Calculated properties

r2SCAN run on Ba2Sr5B4S13 in C2/c finished: average QTAIM charge of Ba = 1.52 e, average QTAIM charge of Sr = 1.56 e, average QTAIM charge of B = 1.73 e, average QTAIM charge of S = -1.37 e
r2SCAN run on La3Ni2Ru2P4 in P-3m1 finished: average QTAIM charge of La = 1.53 e, average QTAIM charge of Ni = -0.35 e, average QTAIM charge of Ru = -0.09 e, average QTAIM charge of P = -0.93 e
r2SCAN run on Ba2Pd3Cu in R-3m finished: average QTAIM charge of Ba = 1.12 e, average QTAIM charge of Pd = -0.68 e, average QTAIM charge of Cu = -0.18 e
r2SCAN run on Cs2HgB9Se9 in P-1 finished: average QTAIM charge of Cs = 0.85 e, average QTAIM charge of Hg = 0.42 e, average QTAIM charge of B = 0.50 e, average QTAIM charge of Se = -0.73 e
r2SCAN run on LiCuU2O2Se2 in P-4m2 finished: average QTAIM charge of Li = 0.87 e, average QTAIM charge of Cu = 0.24 e, average QTAIM charge of U = 2.06 e, average QTAIM charge of O = -1.35 e, average QTAIM charge of Se = -1.26 e
r²SCAN+rVV10 run on C5H16NO5P in P-1 finished: average QTAIM charge of C = 0.28 e, average QTAIM charge of H = 0.19 e, average QTAIM charge of P = 3.86 e, average QTAIM charge of O = -1.46 e, average QTAIM charge of N = -1.04 e
r2SCAN run on Pd6AgZn5 in Immm finished: average QTAIM charge of Pd = -0.41 e, average QTAIM charge of Ag = 0.00 e, average QTAIM charge of Zn = 0.49 e
r²SCAN+U run on Cu5Cr2O2(PO4)4 in C2/m finished: average QTAIM charge of Cu = 1.30 e, average QTAIM charge of Cr = 1.96 e, average QTAIM charge of P = 3.89 e, average QTAIM charge of O = -1.44 e
r²SCAN+rVV10 run on C14H6CaCuN2O8 in P21/c finished: average QTAIM charge of Ca = 1.68 e, average QTAIM charge of Cu = 1.17 e, average QTAIM charge of C = 0.66 e, average QTAIM charge of O = -1.27 e, average QTAIM charge of N = -1.33 e, average QTAIM charge of H = 0.12 e
r2SCAN run on TiTa2Pt in P42/mmc finished: average QTAIM charge of Ti = 1.11 e, average QTAIM charge of Ta = 0.62 e, average QTAIM charge of Pt = -2.35 e
r²SCAN+U run on Cs2Np2O7 in C2/m finished: average QTAIM charge of Cs = 0.90 e, average QTAIM charge of Np = 2.84 e, average QTAIM charge of O = -1.07 e
r2SCAN run on Gd2Ir2O7 in Fd-3m finished: average QTAIM charge of Gd = 2.18 e, average QTAIM charge of Ir = 1.80 e, average QTAIM charge of O = -1.14 e
r2SCAN run on Sc8CoNi2 in C2/m finished: average QTAIM charge of Sc = 1.20 e, average QTAIM charge of Co = -3.46 e, average QTAIM charge of Ni = -3.07 e
r²SCAN+rVV10 run on RbKCl6 in P2/m finished: average QTAIM charge of Rb = 0.88 e, average QTAIM charge of K = 0.89 e, average QTAIM charge of Cl = -0.30 e
r²SCAN+U run on BaPuO4 in Pbcm finished: average QTAIM charge of Ba = 1.64 e, average QTAIM charge of Pu = 2.69 e, average QTAIM charge of O = -1.08 e
r²SCAN+rVV10 run on Hg2NpO4 in P-1 finished: average QTAIM charge of Hg = 0.63 e, average QTAIM charge of Np = 2.78 e, average QTAIM charge of O = -1.01 e
r²SCAN+rVV10 run on ZnTe in P42/mnm finished: average QTAIM charge of Zn = 0.61 e, average QTAIM charge of Te = -0.61 e
r2SCAN run on Sc8Ru2Al in Imm2 finished: average QTAIM charge of Sc = 1.26 e, average QTAIM charge of Ru = -3.69 e, average QTAIM charge of Al = -2.67 e
r²SCAN+rVV10 run on C18H15ClO4 in P21 finished: average QTAIM charge of C = 0.21 e, average QTAIM charge of H = 0.08 e, average QTAIM charge of O = -1.18 e, average QTAIM charge of Cl = -0.24 e
r²SCAN+rVV10 run on La8As3NS3 in R-3m finished: average QTAIM charge of La = 1.51 e, average QTAIM charge of As = -1.81 e, average QTAIM charge of N = -1.88 e, average QTAIM charge of S = -1.55 e
r2SCAN run on Sc5MnPt6 in Immm finished: average QTAIM charge of Sc = 1.69 e, average QTAIM charge of Mn = 0.91 e, average QTAIM charge of Pt = -1.56 e
r2SCAN run on Nb5W4Al in P4/mmm finished: average QTAIM charge of Nb = 0.60 e, average QTAIM charge of W = -0.75 e, average QTAIM charge of Al = 0.00 e
r²SCAN+rVV10 run on C2H8I3N in Pccn finished: average QTAIM charge of C = 0.24 e, average QTAIM charge of H = 0.17 e, average QTAIM charge of N = -1.10 e, average QTAIM charge of I = -0.25 e
r2SCAN run on Sc6Mg5Sn in Cmmm finished: average QTAIM charge of Sc = 1.00 e, average QTAIM charge of Mg = -0.61 e, average QTAIM charge of Sn = -2.71 e